First-principles data

the gas-phase ion-pair formation e⁻ + ScH(NEtMe)2 → ScH(NEtMe)⁻ (rearranged) + NEtMe⁺ (rearranged) + e⁻ was studied in ωB97M-V//ωB97X-D3(BJ) (remark: not checked against measurements), where its thermodynamic threshold energy at 0 K equals 8.39 eV.
the gas-phase dissociative electron ionization of WOCl4(py) with loss of Cl⁺, leaving neutral WOCl3(py) and 2 outgoing electrons (py: pyridine) was studied in r²SCAN-D4//ωB97X-D3(BJ) (remark: not checked against measurements), where its thermodynamic threshold energy at 0 K equals 15.64 eV.
Within r²SCAN-D4//ωB97X-D3(BJ), the gas-phase ion-pair formation e⁻ + CrCp(NH2) → CrCp⁺ + NH2⁻ + e⁻ (remark: not checked against measurements) is found to have a thermodynamic threshold energy at 0 K of 9.48 eV.
Within ωB97M-V//ωB97X-D3(BJ), the gas-phase dissociative ionization e⁻ + TaCl4(hfac) → TaCl4⁺ + hfac + 2 e⁻ (hfac: hexafluoroacetylacetonato) (remark: not checked against measurements) is found to have a thermodynamic threshold energy at 0 K of 11.38 eV.
Within CCSD(T)//ωB97X-D3(BJ), the gas-phase dissociative electron attachment e⁻ + VH(NHMe)3 → VH(NHMe)2⁻ + NHMe (remark: not checked against measurements; a large triples correction) is found to have a thermodynamic threshold energy at 0 K of 2.78 eV.
the gas-phase ion-pair formation e⁻ + Se(NH2)(NHtBu) → Se(NHtBu)⁺ + NH2⁻ + e⁻ was studied in CCSD(T)//ωB97X-D3(BJ) (remark: not checked against measurements), where its thermodynamic threshold energy at 0 K equals 9.16 eV.
the gas-phase dissociative electron attachment e⁻ + WCl5(NMe3) → WCl4(NMe3)⁻ + Cl was studied in PBE0-D3(BJ)//ωB97X-D3(BJ) (remark: not checked against measurements), where its thermodynamic threshold energy at 0 K equals 0.69 eV.
Within B2GP-PLYP-D3(BJ)//ωB97X-D3(BJ), the gas-phase dissociative ionization e⁻ + NiH(dmamp) → Ni(dmamp)⁺ + H + 2 e⁻ (dmamp: 1-dimethylamino-2-methyl-2-propoxo) (remark: not checked against measurements) is found to have a thermodynamic threshold energy at 0 K of 9.12 eV.